{"formula": "polar orthorhombic (Pca21) HfO2 with Cr on 6.25% of the cation sites and compensating vacancies on 1.56% of the O sites", "case": "stress-free, one quasi-random Hf30Cr2O63 cell", "xc": "r2SCAN+rVV10", "remark": "not checked against measurements", "calculated energy band gap (counting any defect levels) [eV]": 2.72}
{"formula": "polar o-ZrO₂ with 6.25% of the cations replaced by Y and 1.56% of the O sites left vacant as compensation", "case": "clamped to the polar phase's (111) plane at -2% biaxial strain, in its own lowest orientation, one quasi-random Zr30Y2O63 cell", "xc": "HSE06 on r2SCAN+rVV10 geometries", "remark": "not checked against measurements", "calculated energy band gap (counting any defect levels) [eV]": 4.79}
{"formula": "Al₂Cl₆ adsorbed on hydroxylated α-cristobalite SiO₂(101) with 4.9 single Si–OH groups per nm²", "case": "coverage 0.61 per nm², reacted: split into 2 × AlCl3 (on O), 2 Al-Cl bonds opened", "xc": "rev-vdW-DF2//r2SCAN+rVV10", "remark": "the same calculation in r2SCAN+rVV10 missed its lab check; other products may be lower", "reactive adsorption energy from the gas (negative if exothermic) [eV]": -1.67}
{"formula": "gas-phase reaction HfCpCl3 + HOSiH2OSiH2OH → Hf(OSiH2OSiH2OH)CpCl2 + HCl", "case": "second reactant: a molecular model of a pair of neighbouring silanols; surface modeled: silica", "xc": "transition-state theory with Eckart tunneling on PBE0-D3(BJ)//ωB97X-D3(BJ)", "remark": "not checked against measurements; a proton relay through the neighboring OH wasn't searched, and can be far lower; another of the model's groups binds in the highest saddle, which may lie too low; overstated, as the saddle lies below the reactants", "log10(k∞/cm³ molecule⁻¹ s⁻¹) at 100 °C": -14.4, "log10(k∞/cm³ molecule⁻¹ s⁻¹) at 200 °C": -15.1, "log10(k∞/cm³ molecule⁻¹ s⁻¹) at 300 °C": -15.6, "log10(k∞/cm³ molecule⁻¹ s⁻¹) at 400 °C": -15.8}
{"formula": "pristine Ru(0001) slab", "case": "band of the up-and-down vibration of H bonded to three Ru (one mode per cell) at the reacting site before the step Br* + H* → HBr (earlier: HBr dissociates at a bond to H), 1.0 nm² cell", "xc": "rev-vdW-DF2", "remark": "such values missed their lab check in r2SCAN+rVV10", "harmonic frequency [1/cm]": 1117}
{"formula": "gaseous Ge(O)H2", "case": "name: dihydridooxogermanium", "xc": "ωB97M-V without VV10//ωB97X-D3(BJ)", "permanent dipole moment [D]": 4.15}
{"formula": "B adlayer on the Ni(111) surface", "case": "0.85 nm² cell", "xc": "RPBE//rev-vdW-DF2", "remark": "not checked against measurements; the surface itself rearranges; lies above a mixture of thinner and denser layers in rev-vdW-DF2; may be far too high, as forms that rebuild the surface were set aside", "E_f per adsorbate at 9.4 nm⁻² (average, referenced to BH₃(g) and H₂(g)) [eV]": -1.04}
{"formula": "the aqueous cleavage of the Si-N bond of Si(CH3)3-NHSiH3 (a cluster model of SiCN) by acid hydrolysis with H3O⁺", "case": "3 further explicit waters, etchant at 1 mol/L, associative path", "xc": "ωB97M-V/SMD//B3LYP-D4", "remark": "this method missed its lab check; ωB97M-V's Si-N barriers are far below those from measured etch rates", "Gibbs free energy barrier at 25 °C (largest rise from the reactants or any preceding minimum) [kJ/mol]": 32.5, "log10 of the reaction rate per bond in 1/s from the Eyring equation at 25 °C with 1 M etchant": 7.1, "dilute-limit log k at 25 °C (k = second-order Eyring rate constant per bond in M⁻¹ s⁻¹)": 7.1}
{"formula": "CH₃CH₂OH* → CH₃CHOH* + H* on Ir(111)", "xc": "RPBE//rev-vdW-DF2", "activation barrier relative to the adsorbed reactant [eV]": 0.69, "transition-state energy relative to the gas-phase reactant [eV]": 0.72}
{"formula": "MoN", "sg": "Pnma, #62", "case": "W solute, rich limits set by the pure elements or spontaneous vacancies, ignoring other compounds", "xc": "PBEsol on r2SCAN geometries", "remark": "not checked against measurements; the perfect host can distort, which makes this less sure; this route is in doubt", "equilibrium activation energy for diffusion by the interstitial mechanism, relative to its most stable site (Mo-rich limit) [eV]": 11.04, "equilibrium activation energy for diffusion by the interstitial mechanism, relative to its most stable site (N-rich limit) [eV]": 12.11}
{"formula": "K adatom on substrate-free graphene with a nanopore of four missing atoms (one C and its three nearest neighbours)", "xc": "HSE06+rVV10 on r2SCAN+rVV10 geometries", "remark": "the same calculation in r2SCAN+rVV10 missed its lab check", "E_sheet + E_free atom − E_sheet+atom at the most stable site [eV]": 3.07, "energy at the penetration transition state, referenced to the free atom [eV]": 0.10, "relative energy of the deepest site (zero: adatom on pristine sheet) [eV]": -1.73, "energy at the top of the pass-through path measured from the adatom state on the pristine monolayer [eV]": 1.44}
{"formula": "H loss from BHN(C(CH₃)(NCH(CH₃)₂))(CH(CH₃)₂)* on Co(0001) to give BN(C(CH₃)(NCH(CH₃)₂))(CH(CH₃)₂)* and H*", "xc": "RPBE//rev-vdW-DF2", "remark": "not checked against measurements", "reaction energy for separately adsorbed reactants and products [eV]": -0.35}
{"formula": "amorphous Al2O3 with 7.2 OH per nm²", "case": "phenylphosphonic acid adsorbed, 1.11 nm² cell", "xc": "transition-state theory on optB88-vdW//r2SCAN+rVV10", "remark": "not checked against measurements; includes a surface proton's move; one patch of a glass that a learned potential made; the slab has a lower form", "Arrhenius activation energy Ea,des for desorption of the intact molecule, T = 250 °C [eV]": 2.43, "150 °C rate constant for desorption as the intact molecule, as log10(k/s⁻¹)": -8.4, "250 °C rate constant for desorption as the intact molecule, as log10(k/s⁻¹)": -2.9, "350 °C rate constant for desorption as the intact molecule, as log10(k/s⁻¹)": 0.9, "450 °C rate constant for desorption as the intact molecule, as log10(k/s⁻¹)": 3.6}
{"formula": "the gas-phase dissociative electron attachment e⁻ + Mo(O)H → MoO⁻ + H", "xc": "PBE0-D3(BJ)//ωB97X-D3(BJ)", "remark": "not checked against measurements; a ground state's spin is unsure", "0 K thermochemical limit for the reaction [eV]": 1.91}
{"formula": "Co₂Al₉", "sg": "P2₁/c, #14", "case": "r2SCAN structure, axes a < b < c", "xc": "LAK", "average Fermi velocity [×10⁵ m/s]": 5.42}
{"formula": "the gas-phase reaction [Mg(OtBu)2]2 → 2 Mg(OtBu)2", "xc": "ωB97M(2)//PBE0-D3(BJ)", "remark": "not checked against measurements", "enthalpy of dissociation at 298 K [kJ/mol]": 298.9}
{"formula": "decomposition of adsorbed CHNH to adsorbed HCN and adsorbed H on silicon-terminated HfSi(210) (indexed with b < c < a)", "xc": "r2SCAN+rVV10//rev-vdW-DF2", "remark": "the same calculation in rev-vdW-DF2 missed its lab check", "activation barrier relative to the adsorbed reactant [eV]": 1.43}
{"formula": "polar orthorhombic ZrO₂ (space group 29) with a cation-site Sn fraction of 3.12%", "case": "stress-free, one quasi-random Zr31SnO64 cell, uniform polarization reversal with the polar and spacer layers swapping roles", "xc": "DFT (PBEsol)", "remark": "not checked against measurements", "reaction energy of polarization switching, E_final − E_initial, without dopant rearrangement [meV per formula unit]": -0.1, "half of the polarisation reversal 2P_s along the c-axis [μC cm⁻²]": 53.4}
{"formula": "Si(001)-2x1:H", "case": "reaction AsH3(g) + H* → AsH2* + H2(g) (exchange with a surface group; the two bonds swap partners) at a surface Ge atom next to Si, 2.36 nm² cell", "xc": "transition-state theory on ωB97M-V//r2SCAN+rVV10 with a CCSD(T) cluster correction", "remark": "not checked against measurements", "log rate (base 10, s⁻¹ per free site) with the gas at 1 Torr as the initial state, at 400 °C": -12.3, "log rate (base 10, s⁻¹ per free site) with the gas at 1 Torr as the initial state, at 600 °C": -8.7, "log rate (base 10, s⁻¹ per free site) with the gas at 1 Torr as the initial state, at 800 °C": -6.4, "log rate (base 10, s⁻¹ per free site) with the gas at 1 Torr as the initial state, at 1000 °C": -4.8, "log10[k(400 °C)/s⁻¹], starting from the adsorbed state": -4.3}
{"formula": "gaseous ZrEt", "case": "name: ethylzirconium", "xc": "ωB97M-V//ωB97X-D3(BJ)", "remark": "a ground state's spin is unsure", "electronic energy of the S = 3/2 state relative to the S = 1/2 state [eV]": 0.16}
{"formula": "amorphous InGaZnO4", "case": "Zn atom (bonded to 6 O at 1.99 to 2.27 Å), defect-free, quenched sample 2", "xc": "DFT (r2SCAN)", "remark": "such values missed their lab check; a learned potential made the glass; the sign means little, as η is near 1", "⁶⁷Zn NMR quadrupolar coupling parameter C_Q [MHz]": 3.0, "asymmetry parameter η of the electric field gradient tensor": 0.93}
{"formula": "Ti₂N", "sg": "P4₂/mnm, #136", "case": "Li replacing Ti, rich limits set by the pure elements or spontaneous vacancies, ignoring other compounds", "xc": "optB86b-vdW on r2SCAN geometries", "remark": "not checked against measurements", "heat of solution of bulk lithium at the Ti-rich limit [eV]": 2.03, "heat of solution of bulk lithium at the N-rich limit [eV]": -0.15}
{"formula": "adsorbed MoF₆ + adsorbed Si → adsorbed MoF₅ + adsorbed SiF on Si-terminated Mo₅Si₃(110)", "xc": "r2SCAN+rVV10//rev-vdW-DF2", "remark": "the same calculation in rev-vdW-DF2 missed its lab check; the saddle is only one stage's, and another may be higher; DFT didn't follow the whole path", "E_act vs. separately adsorbed reactants [eV]": 0.99}
{"formula": "clean (101) facet of anatase TiO₂", "case": "reaction SiMe3(NMe2) → SiMe3* + NMe2* (dissociative adsorption), 1.16 nm² cell", "xc": "r2SCAN+rVV10", "d(Si–O) at the TS (bond formed) [angstrom]": 1.81, "d(N–Ti) at the TS (bond formed) [angstrom]": 2.10, "TS bond length of the Si–N bond that is cleaved [angstrom]": 2.18, "lower bound on the imaginary vibrational wavenumber of the transition state [1/cm]": 91}
{"formula": "SiH₂CH₂CHCH₂ on the Si-terminated IrSi(011) surface (axes b < a < c)", "xc": "rev-vdW-DF2", "total net Bader charge summed over the adsorbate atoms [e]": -0.16, "ΔΦ_ads at an area of 1.57 nm² per adsorbate [eV]": -0.34, "highest adsorbate normal-mode frequency (harmonic approximation) [1/cm]": 3012}
{"formula": "diamond cubic Si", "sg": "Fd3̄m, #227", "case": "substitutional Pt atom adjacent to Na at an interstitial site, net spin 1 μB at charge 0 and 0 μB at charge -1", "xc": "DD-r2SCAN", "remark": "the spin is unsure; such values missed their lab check", "vertical emission energy for radiative electron capture at charge state 0 [eV]": 0.13, "vertical defect-to-conduction-band transition energy, initial charge -1 [eV]": 0.39, "vertical emission energy for radiative capture of a hole by the defect in charge state -1 [eV]": 0.76, "vertical photoionisation energy for hole release from charge state 0 [eV]": 1.02}
{"formula": "Cu⁻ + C₂H₄ channel in DEA to Cu(C₂H₄) in the gas phase", "xc": "r2SCAN-D4//ωB97X-D3(BJ)", "remark": "not checked against measurements", "0 K thermochemical limit for the reaction [eV]": -0.79}
{"formula": "YRuSi", "sg": "Pnma", "case": "r2SCAN structure, axes b < a < c", "xc": "DFT (r2SCAN)", "average Fermi velocity [×10⁵ m/s]": 2.96}
{"formula": "clean (100)-oriented TiN surface", "case": "MoOF4 adsorbed on a full inhibitor layer of butanethiol (bound by BuSH → C4H9S* + ½ H2; 5.6 per nm²), 1.78 nm² cell, gas at 10 Pa", "xc": "transition-state theory on r2SCAN+rVV10", "remark": "not checked against measurements; its electronic state is in doubt; the adsorbed precursor is ionized, so this holds only at about one per cell; the reference layer relaxed to a lower form; with estimated vibrations", "log10(equilibrium coverage) of the molecularly adsorbed species at 400 °C, as a fraction of sites and with reactions neglected": -7.5}
{"formula": "the reaction CH3CHNHCH3* → CH3CNHCH3* + H* on Rh(111)", "xc": "r2SCAN+rVV10//rev-vdW-DF2", "remark": "the same calculation in rev-vdW-DF2 missed its lab check; the slab's lower magnetic state isn't used", "activation barrier relative to the adsorbed reactant [eV]": 0.42}
{"formula": "CH₃C(CH)CH on Si-terminated Mo₃Si(110)", "xc": "r2SCAN+rVV10//rev-vdW-DF2", "remark": "the same calculation in rev-vdW-DF2 missed its lab check", "formation energy referenced to gas-phase CH₄ and H₂ [eV]": 3.67}
{"formula": "the transition state in the aqueous cleavage of the Ge-Te bond of GeH2(OH)-TeGeH3 (a cluster model of GeTe) by H3PO4", "case": "3 further explicit waters, etchant at 1 mol/L, direct path with no adduct; at this point: Ge-O forms and Ge-Te breaks", "xc": "B3LYP-D4/C-PCM", "remark": "the vibrations don't confirm a saddle", "Ge–Te distance to the leaving group [angstrom]": 3.758, "abs(ν_imag) [1/cm]": 28, "forming Ge–O bond distance [angstrom]": 1.856, "angle of the bond being formed to the leaving-group bond [deg]": 163}